Calculated properties

| Crystal | Space group | Method | Result |
|---|---|---|---|
| FePt2 | C2/m | DFT-r2SCAN | average partial charge on iron by Bader partitioning 0.81 e; average partial charge on platinum by Bader partitioning -0.41 e |
| CaEuPb2 | P4/mmm | DFT-r2SCAN | minimum Ca–Pb interatomic distance 3.45 Å; minimum Eu–Pb interatomic distance 3.45 Å |